Within ωB97M-V/SMD//B3LYP-D4 with no outer waters, the aqueous [Pb(C$_2$H$_4$NO$_2$)(OH)(H$_2$O)] complex (distorted seesaw, singlet, ligand bound by 1 amine N and 1 carboxyl O; ligand, in any protonation state: glycinate) is found to have a Wiberg bond order from Pb to the ligand's carboxyl O of 0.29, a Wiberg bond order from Pb to the ligand's amine N of 0.35, a Wiberg bond order from Pb to hydroxide of 0.57 and a Wiberg bond order from Pb to water of 0.15.